{"formula": "anatase TiO2 supercell of 16 formula units with 1 Ti replaced by Sc and 1 Li added interstitially", "case": "lowest-energy atomic arrangement found, Pmm2 after optimization at zero stress, referred to ideal anatase axes a ≤ b", "xc": "LDA", "remark": "the same calculation in PBEsol on the r2SCAN+rVV10 structure missed its lab check", "optical permittivity along a": 6.67, "optical permittivity along b": 6.61, "optical permittivity along c": 6.06}